Computed values

GGA-PBEsol predicts that the Cu_Rh substitutional defect at the coincidence interface between RhAl(110) and O-terminated SiO₂(0001) (α-quartz) (Γ = 1/1.25 atoms/nm², 10:6 interface supercell, twisted by 0°, SiO₂ lattice strained 0.9% and -1.1%) (remark: not checked against measurements; an idealized interface, with no sites tried inside the SiO2; the partner has distorted) has a min E_seg vs. substitutional solute in bulk RhAl (E_seg < 0: segregation favored) of -2.75 eV.

r²SCAN predicts that Zr_Rh at the Σ3 (112)[1-10] STGB in CsCl-type RhAl (replacing Rh at the most compressed boundary site, coverage of one solute atom per 0.87 nm²) (remark: not checked against measurements) has an energy of the segregated solute minus that of the solute on a substitutional site in bulk RhAl of -0.46 eV.